Within r2SCAN on r2SCAN+rVV10 geometries, an F atom (bonded to Hf; one of 2 alike) of intact adsorbed HfF4 on Mo(110)-(2×1) with 0.5 ML of O in threefold hollow sites (0.89 nm⁻² coverage) is found to have a Bader charge of F (ground state) of -0.67 e, a Bader charge of F (with the core hole, counting its charge) of 0.05 e and an adsorbate's gain of Bader electrons with the core hole (which overstates the charge transfer) of 0.33. An In atom (bonded to 6 O; 3.38 Å from the defect) at interstitial H (charge -1; as H on metal; nearest metals Ga at 1.6 Å, In at 2.0 Å, Ga at 2.9 Å, Ga at 3.1 Å and Ga at 3.1 Å) in low-density non-crystalline InGaZnO$_{4}$ (mass density 5.24 g/cm³) was studied in r²SCAN (remark: not checked against measurements; a learned potential made the glass; usually not the lowest form at this charge; without the cell's charged background, about 0.2 eV higher per unit of positive charge; with the core hole its sign may differ), where its initial-state In 1s binding-energy shift (relative to its element's mean in the defect-free film) equals 0.08 eV and its initial-state In 1s binding-energy shift (relative to the same atom without the defect) equals -0.09 eV. Within transition-state theory on HSE06-D3(BJ)//r2SCAN+rVV10, the etch step (*O)3Si(CH3) + HF(g) + HF(g) → (*O)3SiF + CH4(g) + HF(g) (HF replacing CH3, with a second HF as the proton's relay) on a-SiO$_{2}$ with 4.1 Si-CH$_{3}$ groups/nm² (initial d(Si-O) = 1.61, 1.64, 1.66 Å and d(Si-C) = 1.84 Å at the reacting Si, 1.84 Å bond broken, cell area 1.45 nm²) (remark: r2SCAN+rVV10 missed its lab check on barriers; a higher saddle may lie on the way; may include the release of crowding strain; one patch of a glass that a learned potential made; one site of one small amorphous model) is found to have a log10 of the rate constant of crossing the barrier in s⁻¹ (from the adsorbed state, 25 °C) of -30.3, a log10 of the rate constant of crossing the barrier in s⁻¹ (from the adsorbed state, 250 °C) of -12.5 and a log10 of the rate constant of crossing the barrier in s⁻¹ (from the adsorbed state, 600 °C) of -3.1. Within HSE06-D3(BJ)//r2SCAN+rVV10, the reaction [C2H3O2]* + HfCp2Me2 → Me* + [C2H3O2]Hf(C5H5)2Me* (HfCp2Me2 = bis(cyclopentadienyl)dimethylhafnium) at a full inhibitor layer of acetic acid (bound by AcOH + OH* → C2H3O2* + H2O; 6.7 per nm²), less one molecule per cell, on a-HfO$_{2}$ (6.7 OH/nm²) (surface cell area 1.19 nm²) (remark: not checked against measurements; an unconfirmed saddle; one patch of a glass that a learned potential made) is found to have a transition-state energy (relative to the separated reactants) of 0.82 eV and an activation barrier (from the adsorbed state) of 1.59 eV. Within optB88-vdW//rev-vdW-DF2, RuO$_{3}$* dissociation to RuO$_{2}$* + O* on N/Ru(0001) with 5.9 N atoms/nm² (supercell area of 1.02 nm²) (remark: this method puts whole depositions too far uphill) is found to have a reaction energy (each species adsorbed separately) of -0.38 eV.